Computed values

LaKSiTe$_{4}$ [P2$_{1}$] by r2SCAN+rVV10 -> nearest neighbours (Si–Te) 2.48 Å, nearest neighbours (La–Te) 3.24 Å, nearest neighbours (K–Te) 3.57 Å
SnZn$_{2}$Rh$_{4}$Ni [P4/mmm] by r2SCAN -> states at the Fermi level per eV per atom of its element (Ni 3d) 0.44, states at the Fermi level per eV per atom of its element (Rh 4d) 0.26, states at the Fermi level per eV per atom of its element (Zn 3d) 0.007, states at the Fermi level per eV per atom of its element (Sn 5s) 0.026, states at the Fermi level per eV per atom of its element (Sn 5p) 0.10